Computed values

We ran r2SCAN+rVV10 on Ba2 Ge1 Ni1 (R3m, #160) and found that its 5p-projected electron count per Ba site in the occupied bands is 6.0, its normalized first moment of the occupied Ba 5p projected density of states about E_F is -13.96 eV, its 3d-projected electron count per Ni site in the occupied bands is 9.0, its normalized first moment of the occupied Ni 3d projected density of states about E_F is -1.47 eV, its 4s-projected electron count per Ge site in the occupied bands is 1.7 and its normalized first moment of the occupied Ge 4s projected density of states about E_F is -8.15 eV.
When 99Ru Mössbauer spectroscopy of Pt4 Rh7 Ru1 (P-3m1, #164) is calculated with r2SCAN, the Ru Mössbauer shift δ (w.r.t. Ru metal) is -0.02 mm/s, the e²qQ for Ru is 0.06 mm/s, the zz component of the Ru electric-field-gradient tensor in its principal axis system is 0.81 ×10²¹ V/m² and the asymmetry parameter η of the Ru EFG tensor is 0.00.
We ran r2SCAN on O6 Sr3 Tl2 (Pbam, #55) and found that its density of states effective mass for electrons is 0.36 m₀, its effective DOS N_c (T = 300 K) is 5.5e+18 cm⁻³, its energy separation to the next conduction band is 0.59 eV, its hole effective mass m_p* is 1.8 m₀, its hole DOS mass m_dh is 2.3 m₀ and its N_V (300 K) is 8.8e+19 cm⁻³.
We ran r2SCAN+rVV10 on Mo2 O11 V2 (R-3m, #166) and found that its m_e* (∥ ab) is 0.83 m₀ and its electron effective mass along c is 1.3 m₀.
When Co3 Fe3 Ga2 (Pmmm, #47) is calculated with r2SCAN (remark: metallic, and in good metals electrons carry most of the heat), the B/G is 2.07, the longitudinal acoustic velocity is 5.79 km s⁻¹, the shear-wave speed c_s is 3.14 km s⁻¹, the Debye-averaged speed of sound is 3.50 km s⁻¹, the Debye temperature T_D is 459 K and the minimum lattice contribution to the thermal conductivity is 1.3 W m-1 K-1.
We ran r2SCAN on Hf3 N1 Nb1 (Pm-3m, #221) and found that its K_0 is 170 GPa.
We ran r2SCAN+rVV10 on Bi1 P1 Sr2 Zn1 (Cmc21, #36) and found that its distance between the nearest zinc and phosphorus atoms is 2.52 angstrom, its distance between the nearest strontium and phosphorus atoms is 2.95 angstrom and its distance between the nearest zinc and bismuth atoms is 2.96 angstrom.
When Ca2 F1 O6 Ta2 (Fd-3m, #227) is calculated with r2SCAN, the solar absorptance α_s (opaque) is 87 %, the VLT (10 nm film) is 95 % and the mean imaginary dielectric constant ε₂ due to interband transitions at wavelengths of 800 to 2500 nm is 2.2.
When Cl8 Fe2 K1 Pd1 (C2/m, #12) is calculated with r2SCAN+U+rVV10, the ΔH_f is -1.11 eV/atom.
We ran r2SCAN on C2 Hf1 Sn2 Zr3 (P3m1, #156) and found that its shear elastic modulus is 88.3 GPa, its Young's modulus E is 219 GPa, its Poisson's ratio ν is 0.24, its ρ_calc is 8.28 g/cm³, its B is 139 GPa and its A^U is 0.06.
We ran r2SCAN+rVV10 on Np2 Rb1 Se6 Tl3 (C2/m, #12) and found that its m_e* is 15.00 m₀.
We ran r2SCAN on B1 Te2 Ti4 (I4/m, #87) and found that its 3d-projected electron count per Ti site in the occupied bands is 3.0, its normalized first moment of the occupied Ti 3d projected density of states about E_F is -1.83 eV, its 2p-projected electron count per B site in the occupied bands is 2.6, its normalized first moment of the occupied B 2p projected density of states about E_F is -3.36 eV, its 5s-projected electron count per Te site in the occupied bands is 1.7 and its normalized first moment of the occupied Te 5s projected density of states about E_F is -12.76 eV.
When Mg1 Pd15 Sb4 (P4/mmm, #123) is calculated with r2SCAN, the color coordinate L* is 84, the CIELAB red-green coordinate a* is 0.00, the b* is 2 and the CIELAB chroma is 2.
When LaCr2CmO6 (Pmc21, #26) is calculated with HSE06, the computed smallest direct gap is 4.40 eV and the bandgap calculated with spin–orbit coupling (SOC) is 4.28 eV.
We ran r2SCAN on Ni2PtCu (I-4m2) and found that its local magnetic moment on Pt is 0.28 μB.
When Cr1 Ge1 Rh2 (P4/mmm, #123) is calculated with r2SCAN, the ΔH_f is -0.36 eV/atom.
We ran r2SCAN+rVV10 on Bi1 Cd1 Rb1 Se3 (P21/m, #11) and found that its zz component of the Rb electric-field-gradient tensor in its principal axis system is -0.87 ×10²¹ V/m², its asymmetry parameter η of the Rb EFG tensor is 0.18, its absolute value of eQV_zz/h at the rubidium nucleus is 2.79 MHz, its highest ν_NQR(Rb) is 1.40 MHz, its zz component of the Bi electric-field-gradient tensor in its principal axis system is -15.2 ×10²¹ V/m² and its asymmetry parameter η of the Bi EFG tensor is 0.07.
When Ge1 Sc1 V1 (I4/mmm, #139) is calculated with r2SCAN (remark: metallic, and in good metals electrons carry most of the heat), the B/G is 1.65, the longitudinal acoustic velocity is 5.78 km s⁻¹, the shear-wave speed c_s is 3.35 km s⁻¹, the Debye-averaged speed of sound is 3.71 km s⁻¹, the Debye temperature T_D is 424 K and the minimum lattice contribution to the thermal conductivity is 1.0 W m-1 K-1.
When Ca1 Rh1 Si2 (Pnma, #62) is calculated with r2SCAN, the bulk resistivity times mean free path along the axis where the product is largest is 34.4 ×10⁻¹⁶ Ω m².
When Fe8 Sn1 (I4/mmm, #139) is calculated with r2SCAN, the local magnetic moment on Sn is -0.08 μB.
When C9H10N4O2S (P-1, #2) is calculated with r2SCAN+rVV10, the convex hull distance ΔE_hull is 201 meV per atom, the cohesive energy of the solid is 4.84 eV/atom and the ρ_calc is 1.61 g/cm³.
When rubidium magnesium chloride (RbMgCl3) (P63/mmc, #194) is calculated with r2SCAN + spin-orbit coupling, the valence-band spin-splitting energy is 0.00 meV, the VB spin-splitting coefficient α is 0.00 eV Å, the magnitude of the conduction-band spin splitting is 0.00 meV and the CB spin-splitting coefficient α is 0.00 eV Å.
We ran r2SCAN on Ag1 Al1 Ba1 Ga2 (I-4m2, #119) and found that its stiffness matrix element C11 is 107 GPa, its stiffness matrix element C12 is 22.1 GPa, its stiffness matrix element C13 is 40.7 GPa, its stiffness matrix element C33 is 88.2 GPa, its stiffness matrix element C44 is 43.1 GPa and its stiffness matrix element C66 is 28.0 GPa.
When Hf2 Mg2 O7 Sr1 (I4/mmm, #139) is calculated with r2SCAN, the pressure coefficient of the band gap dE_g/dP is 11.9 meV/GPa, the computed ∂E_g/∂(ln V) is -1.89 eV, the computed logarithmic volume derivative of the minimum direct bandgap is -0.71 eV and the B is 159 GPa.